r2SCAN+rVV10 gives RbNpSe2 [R-3m] an enthalpy of formation of -1.8 eV per atom.
r²SCAN gives Sr2Ca7Mg2 [C2/m] an enthalpy of formation of 0.1 eV per atom.
r²SCAN predicts that Y10Ge3As3 [P-62m] has an enthalpy of formation of -1.1 eV per atom.
r2SCAN+rVV10 predicts that TlSrTeBr [R3m] has an enthalpy of formation of -1.5 eV per atom.
r²SCAN gives Ba6PdAu2 [P21/c] an enthalpy of formation of -0.5 eV per atom.
r²SCAN gives 12442-type KCa2Fe4As4F2 an enthalpy of formation of -1.4 eV per atom.
r²SCAN gives La6Fe2Cu [Immm] an enthalpy of formation of 0.1 eV per atom.
r2SCAN+rVV10 predicts that SrHfSb2 [R-3m] has an enthalpy of formation of -0.9 eV per atom.
r²SCAN predicts that Cu3Au2Be2 [C2/m] has an enthalpy of formation of -0.1 eV per atom.
r²SCAN gives Hf2Cr4Ge3C3 [C2/c] an enthalpy of formation of -0.3 eV per atom.
r²SCAN gives NbBO4 [I-4] an enthalpy of formation of -2.6 eV per atom.
r2SCAN+rVV10 gives CaGa2Sb2 [P63/mmc] an enthalpy of formation of -0.5 eV per atom.
r²SCAN gives Nb6PtSb [Pm-3] an enthalpy of formation of -0.3 eV per atom.
r²SCAN gives CdAl2B28 [P1] an enthalpy of formation of 0.0 eV per atom.
r2SCAN+rVV10 gives HgPtBr5 [C2/c] an enthalpy of formation of -0.4 eV per atom.
r²SCAN gives PtAgZn2 [Fm-3m] an enthalpy of formation of -0.3 eV per atom.
r2SCAN+rVV10 predicts that CuI3 [P-1] has an enthalpy of formation of -0.1 eV per atom.
r²SCAN predicts that Mg17AuAl11 [Cm] has an enthalpy of formation of -0.1 eV per atom.
r²SCAN gives La3Cu2Zn3 [Cmcm] an enthalpy of formation of -0.3 eV per atom.
r²SCAN predicts that ordered Ti5Ge1.5Si1.5 [P-62m] has an enthalpy of formation of -0.8 eV per atom.
r²SCAN gives Tl5SbO5 [Cmc21] an enthalpy of formation of -1.0 eV per atom.
r²SCAN gives LuRh3C [Pm-3m] an enthalpy of formation of -0.6 eV per atom.
r2SCAN+rVV10 gives RbGaBr4 [Pnma] an enthalpy of formation of -1.4 eV per atom.
r²SCAN predicts that ordered Mg2.5Zn0.5RhIn [P4/mbm] has an enthalpy of formation of -0.3 eV per atom.
r²SCAN predicts that Zr4PdAg [P4/mmm] has an enthalpy of formation of -0.3 eV per atom.
r²SCAN predicts that La3Pd8Ga3 [C2/m] has an enthalpy of formation of -0.9 eV per atom.
r²SCAN predicts that Sr2CoB10 [Pbam] has an enthalpy of formation of -0.4 eV per atom.
r²SCAN gives SrAg2Si2 [I4/mmm] an enthalpy of formation of -0.3 eV per atom.
r²SCAN gives Bi(CO3)F [P-62m] an enthalpy of formation of -1.7 eV per atom.
r²SCAN predicts that LaCoIr2Ga4 [R-3m] has an enthalpy of formation of -0.6 eV per atom.
r2SCAN+rVV10 gives C5H5ClN2 [P21/c] an enthalpy of formation of -0.1 eV per atom.
r²SCAN predicts that La2AuAl3 [P63/mmc] has an enthalpy of formation of -0.6 eV per atom.